Within r²SCAN, a Zn atom (bonded to 4 O; 3.22 Å from the defect) at interstitial H (charge -1; as a hydroxyl; nearest metals Ga at 2.5 Å, Ga at 2.7 Å, In at 2.8 Å, Ga at 3.2 Å and Zn at 3.2 Å) in amorphous InGaZnO4 (remark: not checked against measurements; a learned potential made the glass; it may ionize in a larger cell; metals trap two of the electrons, and in HSE06 such forms are almost never as stable as charge +1; includes a lasting rearrangement of the glass; without the cell's charged background, about 0.2 eV higher per unit of positive charge; with the core hole its sign may differ) is found to have an initial-state Zn 1s core-level binding energy shift relative to the Zn average in the defect-free film of 0.55 eV and an initial-state Zn 1s core-level shift (CLS) from the same atom's binding energy in the pristine structure of 0.20 eV.
Within r2SCAN+rVV10, a gain peak (mostly the Si-H stretch of SiH bonded to three Si) in the infrared difference spectrum (after less before, reacting groups only, field normal to the surface, 20 cm-1 line width) of the step BH3(g) → BH2* + H* (at the two atoms of one dimer (bare Si and bare Si)) on adsorbate-free Si(001)-(2x1) (2.4 nm² supercell) (remark: the product may have lower forms) is found to have a vibrational frequency in the harmonic approximation of 2131 cm^-1.
The reaction EtI → I* + C2H5* (EtI = iodoethane) on amorphous HfO2 with 6.7 OH per nm² (1.19 nm² cell) was studied in HSE06-D3(BJ)//r2SCAN+rVV10 (remark: not checked against measurements; one patch of a glass that a learned potential made), where its energy of the adsorbed products relative to the separated reactants equals -1.61 eV.
Within LC-ωPBE + transition-state theory with a kT/h prefactor, a Si DB backed by three O atoms near the Si(110)/SiO2 interface (4.3 Å into the amorphous SiO2 from interface 2, total charge 0, reaction: Si• + HF → Si-F + H) (remark: one path at one site in one model; the released atom ends up bonded, not free; may include a change elsewhere in the stack; the reactants have a lower arrangement; not checked against measurements) is found to have a lg(kf/s⁻¹), ZPE-corrected, at 125 °C of 5.2 and a lg(kf/s⁻¹), ZPE-corrected, at 400 °C of 8.6.
SiHN(CH3)2* dissociation into N(CH3)2* and SiH* on Mo(321) was studied in r2SCAN+rVV10//rev-vdW-DF2 (remark: not checked against measurements), where its ΔE_rxn (species adsorbed separately) equals -0.77 eV.
the splitting of the Si–Si bond of the Si model cluster Si(OH)3-SiH3 by HF acting with HCl under aqueous conditions (reactants plus 3 explicit H2O, preformed etchant complex conc. 1 M, associative mechanism) was studied in ωB97M-V/C-PCM//B3LYP-D4 (remark: this method missed its lab check), where its Gibbs free energy of the reactant complex relative to the separated reactants at 25 °C equals 15.2 kJ mol⁻¹, its Gibbs free energy of the first transition state (Si-F bond formation and H transfer) relative to the separated reactants at 25 °C equals 64.7 kJ mol⁻¹, its ΔG of the adduct intermediate with respect to the separate reactants at 25 °C equals 48.3 kJ mol⁻¹, its Gibbs free energy of TS2 (Si–Si cleavage with 2 H transfers) relative to the separated reactants at 25 °C equals 107.0 kJ mol⁻¹ and its Gibbs free energy of the product complex relative to the separated reactants at 25 °C equals -123.5 kJ mol⁻¹.
Within HSE06, a substitutional Al impurity at the Si site (AlSi) in α-quartz SiO2 (remark: a lower state may be missing; not checked against measurements) is found to have an emission FWHM at room temperature for electron capture in charge state 0 of 0.85 eV.
Within a mean-field microkinetic model on r2SCAN+rVV10//rev-vdW-DF2 (worse than guessing on published processes), thermal ALD of Rh on Rh(211) from Rh(C2H4)2(acac), then CH3OH (doses: 10 Pa for 2 s then 100 Pa for 10 s, with 5 s purges, acac: acetylacetonate) (remark: this model missed its lab check; every site acts as a step edge in the model; the model has no sink for the precursor's carbon, so any that stays limits growth; saturation is unsure, as dense layers rebuild the surface; the slab's lower magnetic state isn't used; no growth of Rh, with solid C favoured; that may be false, as this functional puts deposition too far uphill) is found to have a net areal density of Rh atoms added per cycle at 100 °C of 0.00 atoms/nm², a net areal density of Rh atoms added per cycle at 200 °C of 0.00 atoms/nm², a net areal density of Rh atoms added per cycle at 300 °C of 0.00 atoms/nm² and a net areal density of Rh atoms added per cycle at 400 °C of 0.00 atoms/nm².
β-Ni3Sb (r2SCAN-relaxed structure) was studied in r2SCAN + Boltzmann transport with a constant mean free path (remark: this method missed its lab check; the lattice has imaginary phonons at 295 K in one or more functionals; the bands' parts of the mean Hall coefficient nearly cancel, so unequal scattering could change even its sign), where its ordinary Hall coefficient for ωcτ ≪ 1 at 295 K (RH < 0 for electrons) equals 0.136 ×10⁻¹⁰ m³/C.
The reaction Si-O + HF → Si-F + H-O of one molecule with one Si-O bond in fluorosilicate glass (SiOF) with 7 atomic percent fluorine (model composition Si36F8O68) (one bond picked for low TS energy, r = 1.62 Å, attacked Si coordination: 1 F + 3 O, leaving O coordination: 2 Si, angle at leaving atom: 122°) was studied in r2SCAN+rVV10 (remark: barely checked against measurements; the glass is a bond-switching model; probably about 0.2 eV too low, to judge by coupled cluster on molecules; the attacked bond doesn't fully break), where its TS energy (relative to the isolated molecule and bare glass) equals 0.57 eV and its ΔE‡ relative to the molecule's lowest minimum beside the bond equals 1.01 eV.
The etch step (*Ge)Ge(OH)3 + H2O(g) → *GeH + Ge(OH)4(g) (H2O breaking the last Ge-Ge back bond; once the site has reacted with 2 H2O) on Si0.5Ge0.5(100)-(2×1) with its dimer atoms each bearing one H (surface unit cell of 1.22 nm²) was studied in r2SCAN+rVV10 (remark: one random arrangement of the alloy), where its Ge-H distance of the newly formed bond in the product equals 1.53 Å.
the reaction SiH2(GeH3)-GeH3 + HO2⁻ (aq, Si-Ge cleavage, anion O-O bond kept, SiGe cluster model) (associative attack at 1 molar etchant, with 3 more water molecules included explicitly) was studied in ωB97M-V/SMD//B3LYP-D4 (remark: this method missed its lab check; the change with temperature is unreliable; ωB97M-V's barriers for Ge and SiGe are far above those from measured etch rates), where its ΔG‡(80 °C, largest rise from reactants or any earlier minimum) equals 45.5 kJ mol⁻¹ and its log10 of the Eyring rate constant per bond (s⁻¹) at 80 °C and 1 M etchant equals 6.1.
Within r2SCAN on HSE06 geometries, a substitutional In impurity at the Al site (InAl) in alpha-Al2O3 (charge -1, spin 1/2, about C3 symmetry, nucleus: In with 6 O at 2.10 to 2.34 Å, part of the defect and with the most spin) (remark: this charge is never the stable one; the isotropic part lacks core polarization) is found to have an indium-115 isotropic HFC constant of 11307 MHz and a ¹¹⁵In dipolar hyperfine coupling T (A∥ = A_iso + 2T) of 30.8 MHz.
Within ωB97M-V/SMD//B3LYP-D4, the second intermediate in the aqueous cleavage of the Si-N bond of Si(OSiH3)(NH2)2-NHSiH3 (a cluster model of silicon oxynitride) by HF with H3O⁺ (3 further explicit waters, etchant at 1 mol/L, its parts already together, associative path; at this point: adduct) is found to have a WBI(Si–N_leaving) of 0.83, an IAO charge on the central Si atom of 1.83 e, an IAO charge on the leaving N of -1.17 e and a Si-F Wiberg bond order (new bond) of 0.47.
An O atom (bonded to 1 In, 1 Ga and 1 Zn; 2.76 Å from the defect) at an O vacancy holding one H (charge +1; as H on metal; the missing O was bonded to 2 In, 1 Ga and 1 Zn; nearest metals In at 2.1 Å, Zn at 2.2 Å, In at 2.2 Å, Ga at 2.5 Å and Zn at 3.0 Å) in amorphous In-Ga-Zn oxide (In:Ga:Zn = 2:1:1) was studied in LAK on r2SCAN geometries (remark: such values missed their lab check; a learned potential made the glass), where its ¹⁷O quadrupolar coupling constant C_Q equals 5.52 MHz.
gaseous BH(OH) (name: hydrido(hydroxo)boron) was studied in ωB97M-V//ωB97X-D3(BJ), where its B 2p character of the added electron's orbital in the geometry-optimised anion equals 53 %, its B 2s character of the added electron's orbital in the geometry-optimised anion equals 26 %, its O 2p character of the added electron's orbital in the geometry-optimised anion equals 6 %, its excess-electron MO fraction outside the free atoms' occupied AO shells (optimized anion) equals 12 % and its RMS radius of the excess-electron orbital in the relaxed anion equals 1.9 Å.